Within r²SCAN+rVV10 and r²SCAN, ZnIn2Se3S (P1) is found to have a hole polaron effective mass of 0.77 m_e. Within r2SCAN, Cd2OS (I-42d) is found to have a hole polaron effective mass of 1.2 m_e. Zn5TeSe4 (#160) was studied in r2SCAN, where its hole polaron effective mass equals 0.83 m_e. Within r²SCAN+rVV10 and r²SCAN, CdMgTe2 (#8) is found to have a hole polaron effective mass of 0.84 m_e. In2CuAgTe4 (#82) was studied in r²SCAN+rVV10 and r²SCAN, where its hole polaron effective mass equals 0.54 m_e. Within r2SCAN, orthorhombic distrontium silicide is found to have a hole polaron effective mass of 0.50 m_e. Within r2SCAN, paraelectric tin hexathiohypodiphosphate is found to have a hole polaron effective mass of 2.3 m_e. Within r²SCAN+rVV10 and r²SCAN, InAgTeS (#9) is found to have a hole polaron effective mass of 0.38 m_e. Cd2MgSe2S (#36) was studied in r²SCAN+rVV10 and r²SCAN, where its hole polaron effective mass equals 1.6 m_e. Within r²SCAN+rVV10 and r²SCAN, 2H-stannic sulfide (#164) is found to have a hole polaron effective mass of 1.6 m_e. Within r²SCAN+rVV10 and r²SCAN, Cu2MgSnTe4 (I-42m) is found to have a hole polaron effective mass of 0.56 m_e. Au2PdF6 (#2) was studied in r²SCAN+rVV10 and r²SCAN, where its hole polaron effective mass equals 8.1 m_e. Within r2SCAN, BaAgSF (P4/nmm) is found to have a hole polaron effective mass of 4.3 m_e. Within r²SCAN+rVV10 and r²SCAN, chalcopyrite lithium selenoindate is found to have a hole polaron effective mass of 1.0 m_e. Within r²SCAN+rVV10 and r²SCAN, Sn2HgMgP4 (#82) is found to have a hole polaron effective mass of 0.55 m_e. Within r2SCAN, Ca5Ge2N6 (C2/c) is found to have a hole polaron effective mass of 5.5 m_e. Within r²SCAN+rVV10 and r²SCAN, CuLaBaSe2S (#63) is found to have a hole polaron effective mass of 1.4 m_e. Within r2SCAN, AgNaO (#139) is found to have a hole polaron effective mass of 6.6 m_e. Within r²SCAN+rVV10 and r²SCAN, 6H-cadmium diiodide (#156) is found to have a hole polaron effective mass of 2.1 m_e. GaNi2Zr2Sb (#122) was studied in r2SCAN, where its hole polaron effective mass equals 1.4 m_e. Ga4CdAs4Se (#160) was studied in r2SCAN, where its hole polaron effective mass equals 0.48 m_e. Within r²SCAN+rVV10 and r²SCAN, ZnInAlSe4 (I-4) is found to have a hole polaron effective mass of 0.86 m_e. chalcopyrite silver indium disulfide (#122) was studied in r2SCAN, where its hole polaron effective mass equals 0.72 m_e. Cu2InBSe4 (I-4) was studied in r2SCAN, where its hole polaron effective mass equals 1.1 m_e.